DFT results

Nb (110)/HfO2 (101) (tetragonal zirconia type) interface | r2SCAN+rVV10 (remark: this method failed a lab check: a work of adhesion's change between two substrates) | interfacial cleavage energy: 2.03 J/m^2 | W_adh (upper limit 2 × metal surface energy): 2.03 J/m^2 | Young contact angle θ_Y: 100 degrees
monoclinic Pt3Si (110) grown on hexagonal CaIn2P2 (0001) | r2SCAN+rVV10 | closest atomic contact across the interface: 2.58 Å | interface dipole: 0.932 eV
I-42d CuBS2(110) on P63/mmc MoSe2(0001), fit 2 | r2SCAN+rVV10 with HSE06 band edges | VBO (CuBS2 − MoSe2): -0.673 eV | CBO (CuBS2 − MoSe2): 0.662 eV
Ti3MoN4 (space group Pm-3m) | DFT-r2SCAN | cell volume per atom: 9.6 Å³/atom
film of cubic ScPt3 (100) on cubic PbTiO3 (100) | r2SCAN+rVV10 with HSE06 band edges (remark: this method failed a lab check: a barrier's change between two metals on one substrate) | φ_Bn: 0.375 eV | φ_Bp: 2.33 eV
BaSr7Ti8O24 (space group Pm-3m) | DFT-r2SCAN | D_calc: 5.24 g cm⁻³ | energy above the convex hull of competing phases: 3 meV atom⁻¹ | cohesive energy of the solid: 6.45 eV per atom
D019 Ti3Al (0001) grown on tetragonal LaOF (100), lattice match 2 | r2SCAN+rVV10 (remark: this method failed a lab check: work of separation) | work of separation (WoS): 1.50 J/m^2
film of cubic Laves phase LuIr2 (111) on hexagonal CaIn2P2 (0001) | r2SCAN+rVV10 with HSE06 band edges (remark: this method failed a lab check: a barrier's change between two metals on one substrate) | φ_Bn: 1.15 eV | φ_Bp: -0.00491 eV
SiO2 (101) (P41212) on a hexagonal WSe2 (0001) substrate | r2SCAN+rVV10 with HSE06 band edges | VBO (SiO2 − WSe2): -4.41 eV | CBO (SiO2 − WSe2): 1.73 eV
monoclinic Co2Al9 (001) grown on cuprite Cu2O (110), lattice match 3 | r2SCAN+rVV10 | closest atomic contact across the interface: 1.77 Å
I4/mcm W2B(001) on P-6m2 WC(10-10), fit 2 | r2SCAN+rVV10 | work of separation (WoS): 6.65 J/m^2 | closest atomic contact across the interface: 2.10 Å | work function difference (W2B minus WC): -0.488 eV
P63/m Ba4Ta2O9(0001) on C2/c CaAl4O7(11-1) | r2SCAN+rVV10 with HSE06 band edges | VBO (Ba4Ta2O9 − CaAl4O7): 0.710 eV | CBO (Ba4Ta2O9 − CaAl4O7): 0.430 eV
cubic LaMg2 (110) grown on fcc Cu (111), lattice match 2 | r2SCAN+rVV10 | work of separation (WoS): 2.40 J/m^2 | closest atomic contact across the interface: 2.57 Å | work function difference (LaMg2 minus Cu): -1.78 eV
layered LiNbO2 (0001) on an orthorhombic Si2CN4 (100) substrate | r2SCAN+rVV10 with HSE06 band edges | VBO (LiNbO2 − Si2CN4): 3.28 eV | CBO (LiNbO2 − Si2CN4): -0.125 eV
cubic Cu3VS4 (110) on a cubic Xe (110) substrate | r2SCAN+rVV10 with HSE06 band edges | VBO (Cu3VS4 − Xe): 3.29 eV | CBO (Cu3VS4 − Xe): -1.68 eV
hexagonal MoS2 (0001) on an orthorhombic perovskite YScO3 (110) substrate | r2SCAN+rVV10 with HSE06 band edges | VBO (MoS2 − YScO3): 0.479 eV | CBO (MoS2 − YScO3): -4.38 eV